{"compound": "a-SiO2 (4.1 OH/nm²)", "system": "reaction O-H* + Mo(PhEt)2 → O-Mo(PhEt)(PhEt·H)* (Mo(PhEt)2 = bis(ethylbenzene)molybdenum) at a full inhibitor layer of acetic acid (bound by AcOH + OH* → C2H3O2* + H2O; 3.4 per nm²), 1.45 nm² surface unit cell", "method": "r2SCAN+rVV10", "remark": "a spectator ligand has slipped on or left its metal; one patch of a glass that a learned potential made; the slab has a lower form", "length of the reacting H–C bond in the transition-state structure [Å]": 2.14, "length of the reacting Mo–O bond in the transition-state structure [Å]": 3.29, "length of the reacting O–H bond in the transition-state structure [Å]": 1.54, "length of the reacting Mo–C bond in the transition-state structure [Å]": 2.26}